Computed values

KAuF₄ (I4/mcm) was studied in G₀W₀@r²SCAN (with r²SCAN's spin-orbit coupling added), where its theoretical G0W0+SOC direct band gap equals 6.70 eV and its theoretical difference between the direct and fundamental band gaps (G0W0+SOC) equals 0.01 eV. MgCdSn₂P₄ (I4̄) was studied in G₀W₀@r²SCAN (with r²SCAN's spin-orbit coupling added), where its theoretical G0W0+SOC direct band gap equals 1.78 eV and its theoretical difference between the direct and fundamental band gaps (G0W0+SOC) equals 0.00 eV. Within G₀W₀@r²SCAN (with r²SCAN's spin-orbit coupling added), K2PtH6 (Fm-3m) is found to have a theoretical G0W0+SOC direct band gap of 6.63 eV and a theoretical difference between the direct and fundamental band gaps (G0W0+SOC) of 0.17 eV. Tl₃PO₄ (P6₃) was studied in G₀W₀@r²SCAN (with r²SCAN's spin-orbit coupling added), where its theoretical G0W0+SOC direct band gap equals 4.30 eV and its theoretical difference between the direct and fundamental band gaps (G0W0+SOC) equals 0.34 eV. Within G₀W₀@r²SCAN (with r²SCAN's spin-orbit coupling added), Li₄CdAs₂ (Pmm2) is found to have a theoretical G0W0+SOC direct band gap of 1.65 eV and a theoretical difference between the direct and fundamental band gaps (G0W0+SOC) of 0.00 eV. CsScS₂ (P6₃/mmc) was studied in G₀W₀@r²SCAN (with r²SCAN's spin-orbit coupling added), where its theoretical G0W0+SOC direct band gap equals 4.18 eV and its theoretical difference between the direct and fundamental band gaps (G0W0+SOC) equals 0.91 eV. NaSbP₂Se₆ (P2₁) was studied in G₀W₀@r²SCAN (with r²SCAN's spin-orbit coupling added), where its theoretical G0W0+SOC direct band gap equals 2.55 eV and its theoretical difference between the direct and fundamental band gaps (G0W0+SOC) equals 0.06 eV. Within G₀W₀@r²SCAN (with r²SCAN's spin-orbit coupling added), 2H-CdI₂ is found to have a theoretical G0W0+SOC direct band gap of 3.76 eV and a theoretical difference between the direct and fundamental band gaps (G0W0+SOC) of 0.13 eV. Within G₀W₀@r²SCAN (with r²SCAN's spin-orbit coupling added), ordered Hg₀.₅Cd₀.₅O (R3̄m) is found to have a theoretical G0W0+SOC direct band gap of 2.06 eV and a theoretical difference between the direct and fundamental band gaps (G0W0+SOC) of 0.00 eV. SbSBr (Pnma) was studied in G₀W₀@r²SCAN (with r²SCAN's spin-orbit coupling added), where its theoretical G0W0+SOC direct band gap equals 2.72 eV and its theoretical difference between the direct and fundamental band gaps (G0W0+SOC) equals 0.17 eV. BaTe₂ (I4/mcm) was studied in G₀W₀@r²SCAN (with r²SCAN's spin-orbit coupling added), where its theoretical G0W0+SOC direct band gap equals 2.27 eV and its theoretical difference between the direct and fundamental band gaps (G0W0+SOC) equals 0.76 eV. Within G₀W₀@r²SCAN (with r²SCAN's spin-orbit coupling added), Pb2O3 (R-3) is found to have a theoretical G0W0+SOC direct band gap of 3.10 eV and a theoretical difference between the direct and fundamental band gaps (G0W0+SOC) of 0.34 eV. MgTe (F4̄3m) was studied in G₀W₀@r²SCAN (with r²SCAN's spin-orbit coupling added), where its theoretical G0W0+SOC direct band gap equals 3.93 eV and its theoretical difference between the direct and fundamental band gaps (G0W0+SOC) equals 0.00 eV. AuSiSb (R3m) was studied in G₀W₀@r²SCAN (with r²SCAN's spin-orbit coupling added), where its theoretical G0W0+SOC direct band gap equals 2.51 eV and its theoretical difference between the direct and fundamental band gaps (G0W0+SOC) equals 1.50 eV. Cs₂BiH (Cmcm) was studied in G₀W₀@r²SCAN (with r²SCAN's spin-orbit coupling added), where its theoretical G0W0+SOC direct band gap equals 1.86 eV and its theoretical difference between the direct and fundamental band gaps (G0W0+SOC) equals 0.28 eV. GaSi₃P (Pmn2₁) was studied in G₀W₀@r²SCAN (with r²SCAN's spin-orbit coupling added), where its theoretical G0W0+SOC direct band gap equals 1.57 eV and its theoretical difference between the direct and fundamental band gaps (G0W0+SOC) equals 0.06 eV. NaBiP₂S₆ (Pc) was studied in G₀W₀@r²SCAN (with r²SCAN's spin-orbit coupling added), where its theoretical G0W0+SOC direct band gap equals 2.09 eV and its theoretical difference between the direct and fundamental band gaps (G0W0+SOC) equals 0.00 eV. rhombohedral KNbO3 (R3m) was studied in G₀W₀@r²SCAN (with r²SCAN's spin-orbit coupling added), where its theoretical G0W0+SOC direct band gap equals 4.87 eV and its theoretical difference between the direct and fundamental band gaps (G0W0+SOC) equals 0.93 eV. cubic K2SiH6 (Fm-3m) was studied in G₀W₀@r²SCAN (without spin-orbit coupling, for such light atoms), where its theoretical G0W0+SOC direct band gap equals 5.28 eV and its theoretical difference between the direct and fundamental band gaps (G0W0+SOC) equals 0.46 eV. Within G₀W₀@r²SCAN (with r²SCAN's spin-orbit coupling added), PbCdCl4 (I41/a) is found to have a theoretical G0W0+SOC direct band gap of 5.50 eV and a theoretical difference between the direct and fundamental band gaps (G0W0+SOC) of 0.02 eV.